DFT results

When the etch step (*Si)SiI3 + HF(g) → *SiH + SiI3F(g) (HF breaking the last Si-Si back bond) on H/Si(111) at a coverage of one H on every top-layer Si atom (lateral cell size: 1.15 nm²) is calculated with r2SCAN+rVV10, the new Si-H bond length in the product is 1.50 angstrom.
When the etch step H(g) → H (on the site's neighbour Si), with the surface's Ge-Si parted (the first reaction of H• near the Si-Si back bond of (*GeH)(*Si)2SiH) on (100) surface of Si0.5Ge0.5 in the 2×1 reconstruction with one H at each end of every dimer (near the site: one Si that starts bonded to Si at 2.35, Ge at 2.38, Ge at 2.40 and Ge at 2.41 Å, 1.22 nm² cell) is calculated with r2SCAN+rVV10 (remark: one random arrangement of the alloy), the new Si-H bond length in the product is 1.51 angstrom.